{"formula": "monoclinic MgLiCsS2", "sg": "C2/m", "case": "neutral vacancy on the Cs sublattice, 30-atom cell", "xc": "DFT-LDA", "remark": "doubtful: the moment doesn't fit the electron count, so bands are partly filled on this k-mesh", "net spin magnetisation per cell [Bohr magnetons]": 0.633, "largest on-site spin moment [Bohr magnetons]": 0.051}
{"formula": "monoclinic ordered CdTe0.125Se0.5S0.375", "sg": "Cm", "xc": "SevenNet-l3i5 (machine-learned potential)", "E_f [eV atom⁻¹]": -0.60}
{"formula": "rhombohedral Cd7Se5Te2", "sg": "R3m", "case": "Hg replacing Cd (site 7 of 7), 1 in 21", "xc": "HSE06 hybrid DFT", "calculated largest spacing between adjacent energy levels near the Fermi level [eV]": 0.851, "calculated occupied-unoccupied gap [eV]": 0.851}
{"formula": "cubic Co4FeHf", "sg": "F-43m", "case": "neutral antisite Co on the Hf sublattice, 24-atom cell", "xc": "PBEsol+DMFT", "largest persistent d-electron local moment in the paramagnet [Bohr magnetons]": 2.628, "largest unscreened (instantaneous) d-shell local moment [Bohr magnetons]": 2.823}
{"formula": "rhombohedral Cr4V3", "sg": "R-3", "xc": "rMS-RPBEl", "DOS within ~0.4 eV of EF [states/eV per atom]": 0.863}
{"formula": "Fe5AlSi4", "sg": "P4/mmm", "case": "(101) surface, 10.8 Å film", "xc": "BEEF-vdW", "remark": "doubtful: it includes the strain energy of another functional's geometry", "surface energy γ [J m⁻²]": 2.87}
{"formula": "tetragonal Pd9Cr2Sb", "sg": "P4/mmm", "case": "neutral vacancy on the Pd sublattice (site 2 of 4), 24-atom cell", "xc": "PBEsol+DMFT", "largest persistent d-electron local moment in the paramagnet [Bohr magnetons]": 4.388, "largest unscreened (instantaneous) d-shell local moment [Bohr magnetons]": 4.468}
{"formula": "monoclinic NbFeO4", "sg": "P2/c", "case": "neutral interstitial H atom, 24-atom cell, from the pure elements", "xc": "DFT (PBEsol)", "ΔEf [eV]": -0.57}